DFT results

When PtY4AsS2 (P2/m, No. 10) is calculated with r2SCAN meta-GGA, the energy of formation is -1.87 eV/atom.

We ran r2SCAN meta-GGA on NiCuTe (F-43m, No. 216) and found that its interband ε2 (0.5 eV) is 29, its interband ε2 (0.75 eV) is 9.0, its interband ε2 (1 eV) is 4.1, its interband ε2 (1.25 eV) is 2.8, its interband ε2 (1.5 eV) is 3.8 and its interband ε2 (2 eV) is 8.4.

When Ag3Fr4F10 (I4/mmm, No. 139) is calculated with r2SCAN meta-GGA, the spin polarisation of current is -42 %.

We ran r2SCAN meta-GGA on ordered Sr0.5Ca0.5H2 (Pnma, No. 62) and found that its nearest neighbours (Ca–H) is 2.21 Å and its nearest neighbours (Sr–H) is 2.42 Å.

We ran r2SCAN+U on Pu3RbO9 (P-1, No. 2) and found that its nearest neighbours (Pu–O) is 1.86 Å and its nearest neighbours (Rb–O) is 3.48 Å.

We ran r2SCAN+U on UAg3I2Br6 (C2/m, No. 12) and found that its distance to the next valence band of its spin is 0.06 eV.

When AlLi3Sb2 (Ibam, No. 72) is calculated with r2SCAN meta-GGA, the nearest neighbours (Al–Sb) is 2.71 Å and the nearest neighbours (Li–Sb) is 2.80 Å.

When Cu3GaTe4 (Pmn21) is calculated with r2SCAN+rVV10, the states at the Fermi level per eV per atom of its element (Cu 3d) is 0.39, the states at the Fermi level per eV per atom of its element (Ga 4s) is 0.010, the states at the Fermi level per eV per atom of its element (Ga 4p) is 0.10, the states at the Fermi level per eV per atom of its element (Te 5s) is 0.010 and the states at the Fermi level per eV per atom of its element (Te 5p) is 0.71.

When Sr2YCu2CoO7 (Fmmm) is calculated with r2SCAN+U, the hole mass (along b) is 0.40 m_e and the hole mass (along a) is 0.41 m_e.

When BaLi2SiO4 (P63cm, No. 185) is calculated with HSE06 hybrid DFT, the calculated least direct gap is 6.31 eV and the calculated band gap with spin-orbit coupling is 6.31 eV.

We ran r2SCAN+U on InAlCrF6 (C2) and found that its site moments (Cr) is 3.15 μB.

When SnO (I4/m, No. 87) is calculated with r2SCAN+rVV10, the calculated least direct gap with spin-orbit coupling is 1.48 eV. In experiments on SnO (P4/nmm), the smallest direct gap is 2.27 eV.

When Al2Ru3Si3 (P-1, No. 2) is calculated with r2SCAN meta-GGA, the electron density of states mass is 1.1 m_e, the effective density of conduction states at 300 K is 2.9e+19 per cm³, the distance to the next conduction band is 0.44 eV, the hole mass is 0.20 m_e, the hole density of states mass is 0.24 m_e and the effective density of valence states at 300 K is 2.9e+18 per cm³.

When BiAu4Ag (P6/mmm, No. 191) is calculated with r2SCAN meta-GGA, the states at Fermi level with spin-orbit coupling is 0.36 per eV per atom.

When Ni4Fe4PdS8 (F-43m) is calculated with r2SCAN meta-GGA, the states at the Fermi level is 0.36 per eV per atom.

When Ru2LaB2 (I4/mmm, No. 139) is calculated with r2SCAN meta-GGA, the absorption of a small sphere in water (400 to 700 nm) is 12 μm²/μm³ and the absorption of a small sphere in water (700 to 1350 nm) is 6.3 μm²/μm³.